Computed values

orthorhombic Ba₂CuGa₃ [Pmm2, orthorhombic]
functional: DFT-r2SCAN
elastic constant (C11): 81.4 GPa
elastic constant (C12): 20.5 GPa
elastic constant (C13): 27.1 GPa
elastic constant (C22): 63.9 GPa
elastic constant (C23): 28.3 GPa
elastic constant (C33): 74.6 GPa

tetragonal NiAs₂O₄ [P4₂/mbc, tetragonal]
functional: r²SCAN+U
energy above hull: 0.0 meV/atom
density: 4.70 g/cm³

triclinic Ni₇Pt₄ [P1̄, triclinic]
functional: DFT-r2SCAN
nearest neighbours (Ni–Pt): 2.53 Å
nearest neighbours (Ni–Ni): 2.54 Å

triclinic C₁₄H₁₄Br₂O₂Se [P1̄, triclinic]
functional: r²SCAN+rVV10
electrons per atom (filled shells, Se 4p): 3.1
band centre from the valence band top (filled shells, Se 4p): -4.52 eV
electrons per atom (filled shells, Br 4p): 5.4
band centre from the valence band top (filled shells, Br 4p): -1.18 eV

rhombohedral Er₇IrI₁₂ [R3̄, rhombohedral]
functional: r²SCAN+rVV10
mean Bader basin volume (Er): 17.3 Å³
mean Bader basin volume (Ir): 38.3 Å³
mean Bader basin volume (I): 46.6 Å³

monoclinic Cs₂GeOSeS [C2/m, monoclinic]
functional: r²SCAN+rVV10
computed least direct gap: 2.96 eV

orthorhombic Pt₅Ga [Cmmm, orthorhombic]
functional: DFT-r2SCAN
states at the Fermi level per eV per atom of its element (Pt 5d): 0.96
states at the Fermi level per eV per atom of its element (Ga 4s): 0.11
states at the Fermi level per eV per atom of its element (Ga 4p): 0.11

jalpaite Ag₃CuS₂
functional: DFT-r2SCAN
quadrupole coupling size (S): 6.70 MHz
highest NQR line (S): 3.55 MHz